First-principles data

vdW-DF3-opt2 run on monoclinic LaSc₂Rh₉ intermetallic (C2/m), (100) surface, film 4.2 angstroms in thickness finished: work function = 4.70 eV
PBEsol run on monoclinic MgZr₂ intermetallic (C2/m), (101̄1) surface, film 10.9 angstroms in thickness finished: work function = 3.88 eV
v2-sregTM run on InSbTe₂, atomically thin sheet finished: work function = 3.95 eV
HSE06 run on cubic Mn₂IrAl intermetallic (F4̄3m), (110) surface, film 6.2 angstroms in thickness finished: work function = 4.59 eV
PBEsol run on Ti5Pd3 (P4/mmm), (110) surface, 8.2 Å film finished: work function = 4.09 eV
r2SCAN run on trigonal MnFe intermetallic (P3̄m1), (101̄0) surface, film 4.2 angstroms in thickness (remark: doubtful) finished: work function = 4.78 eV
HISS run on IrCo₂Ni intermetallic, (112̄0)-oriented film, thickness ≈ 8 Å, Pt substituted for the outermost Co (remark: doubtful: the cells may differ in a second way, such as a distortion that only some of them made, so their differences needn't come from the stated change) finished: work function = 4.42 eV
r2SCAN run on NbMo₂Al₈ intermetallic, (100)-oriented film, approximately 14 Å thick, indexed in the ordered unit cell, with Ti on the outermost Al sites finished: work function = 3.71 eV
r2SCAN run on tetragonal MoPt₂Ag intermetallic (P4/mmm), (110) surface, film 7.9 angstroms in thickness finished: work function = 4.79 eV
HSE06 run on RuPdAs (F-43m), (110) surface, 12.1 Å film finished: work function = 4.80 eV
r2SCAN run on NbNi₃ intermetallic, (0001)-oriented film, thickness ≈ 13 Å, Ti substituted for the outermost Nb finished: work function = 4.82 eV
LDA run on Au3InAl (P21/m), (100) surface, 10.8 Å film (remark: doubtful: the cells may differ in a second way, such as a distortion that only some of them made, so their differences needn't come from the stated change) finished: work function = 4.50 eV
LDA run on Ti₂AlN MAX phase, (101̄0) surface, film 5.1 angstroms in thickness finished: work function = 4.17 eV
HSE06 run on Ni2AuIn2 (P4/mbm), (100) surface, 6.9 Å film (remark: doubtful: the k-mesh, or the interpolation on it, may be too coarse) finished: work function = 4.09 eV
r2SCAN run on Ti₂MoAl₃ intermetallic, (100)-oriented film, approximately 8 Å thick, indexed in the ordered unit cell, with Si on the outermost Al sites finished: work function = 3.69 eV
HSE06 run on tetragonal Ti₂CrCo intermetallic (P4/mmm), (110) surface, film 4.2 angstroms in thickness finished: work function = 4.00 eV